DFT results

## Ge3O8Si (space group Immm, orthorhombic), (001) plane strained biaxially by -3%, remaining dimensions unchanged
PBEsol+D3 results
average electron effective mass: 0.34 m_0

## AlLuO6Sc2 (space group P-6m2, hexagonal)
LAK results
average electron effective mass: 0.63 m_0

## lithium metathioborate (space group P3m1, trigonal), [0001] axis strained uniaxially by -1%
rev-vdW-DF2 results
remark: doubtful: the k-points may have missed a band edge, or a crossing of bands
average electron effective mass: 0.42 m_0

## CdMgO3Zn (space group P3m1, trigonal), biaxially strained by -3% in the (0001) plane
GGA-PBEsol results
average electron effective mass: 0.21 m_0

## HfTiO4 (space group P-4m2), at 6 GPa
GGA-PBEsol results
remark: doubtful
average electron effective mass: 1.00 m_0

## Al2GaN4Sc (space group Cm, monoclinic), [010] axis strained uniaxially by -1.5%
GGA-PBE results
average electron effective mass: 0.28 m_0

## As4Ga5P (space group R3m, rhombohedral), biaxially strained by +1.5% in the (0001) plane
GGA-PBEsol results
average electron effective mass: 0.03 m_0

## wurtzite lithium chloride
r²SCAN results
average electron effective mass: 0.53 m_0

## Sn2GeSiO8 (space group P2/m), +0.75% biaxial strain in the (001) plane
GGA-PBE results
average electron effective mass: 0.21 m_0

## lead indium niobate (space group Amm2, orthorhombic)
GGA-PBE results
remark: doubtful
average electron effective mass: 0.87 m_0

## Li2BaTa2O7 (space group I4/mmm), +0.75% uniaxial strain along [110]
vdW-DF-cx results
average electron effective mass: 0.41 m_0

## As3Ga4P (space group Amm2, orthorhombic), biaxially strained by +3% in the (001) plane
GGA-PBEsol results
remark: doubtful: the gap is so narrow that the bands may be inverted
average electron effective mass: 0.03 m_0
lab value: GaP0.25As0.75 (alloy, F-43m): electron mass = 0.15 m_e (5.7e+18 carriers per cm³, 300 K, n-type, reflectivity and Faraday rotation)

## Cs2RbCl3 (space group I4/mmm)
GGA-PBE results
average electron effective mass: 0.43 m_0

## Hf3N4O6Ti3 (space group Cm, monoclinic)
r²SCAN results
average electron effective mass: 1.14 m_0

## In2GeSiO7 (space group Cm), -0.75% uniaxial strain along [100]
GGA-PBEsol results
average electron effective mass: 0.30 m_0

## AlAs3Ga2In3P3 (space group P31c, trigonal)
r²SCAN results
average electron effective mass: 0.10 m_0

## Ba2O6ScTa (space group Pmmm, orthorhombic), at the lattice parameters of ScPb2TaO6
GGA-PBEsol results
average electron effective mass: 0.53 m_0

## CdMg2O4Zn (space group P4/mmm, tetragonal)
PW91 results
remark: doubtful: the gap is so narrow that the bands may be inverted
average electron effective mass: 0.21 m_0

## NaAg3I4 (space group P-43m), +1.5% biaxial strain in the (001) plane
GGA-PBEsol results
average electron effective mass: 0.21 m_0

## GaInN2 (space group Cm, monoclinic), [001] axis strained uniaxially by -4.5%
r2SCAN+D3(BJ) results
average electron effective mass: 0.10 m_0

## Ag3Bi2ScSe6 (space group P-3m1, trigonal)
GGA-PBE results
average electron effective mass: 0.14 m_0

## GaN5Sc2Y2 (space group R3m, rhombohedral), biaxially strained by -2% in the (0001) plane
GGA-PBEsol results
remark: doubtful: the gap is so narrow that the bands may be inverted
average electron effective mass: 0.25 m_0

## yttria (space group P-42_1c, tetragonal), biaxially strained by +0.8% in the (110) plane
r²SCAN results
average electron effective mass: 0.53 m_0

## C4PbSi3 (space group P3m1, trigonal)
GGA-PBE results
remark: doubtful: the gap is so narrow that the bands may be inverted
average electron effective mass: 0.30 m_0